Simulation summary

crystal; system; theory; dipole moment [D]
gaseous HfO(OH)2; name: dihydroxooxohafnium; ωB97M-V without VV10//ωB97X-D3(BJ); 3.36
gaseous Ag(PH3); name: (phosphine)silver; ωB97M-V without VV10//ωB97X-D3(BJ); 3.88